Computed values

GaSb(110) contacted by Pt3Ga by r²SCAN with HSE06 band edges (remark: this method failed its lab check) => electron barrier 0.41 eV, hole barrier 0.13 eV